glassy InGaZnO4, O atom (bonded to 2 In and 1 Zn; to 2 In, 1 Ga and 1 Zn without the defect; 2.53 Å from the defect) at an O vacancy (charge 0; the missing O was bonded to 1 In, 1 Ga and 2 Zn; nearest metals Ga at 1.7 Å, Zn at 1.8 Å, Zn at 2.3 Å, In at 2.4 Å and Zn at 3.2 Å) by HSE06 on r2SCAN geometries (remark: such values missed their lab check; a learned potential made the glass) => oxygen-17 quadrupolar coupling C_Q 3.80 MHz